According to HSEsol, tetragonal Al2ScLaO6 (P4/mmm) (SL with (m, n) = (1, 1)) has a computed VBM–CBM gap of 3.41 eV.

According to PBE, a sheet of GeSb2Te4 (remark: doubtful) has a conduction band minimum below the vacuum level of 4.17 eV.

According to PBE, monoclinic Ga3PAsSb (Cm) has a mh* (harmonic average over directions) of 0.089 m_e.

According to PBEsol, rhombohedral NbTaLi2O6 (R3) (SL with (m, n) = (2, 2)) (remark: doubtful) has an electron band mass of 1.23 m_e.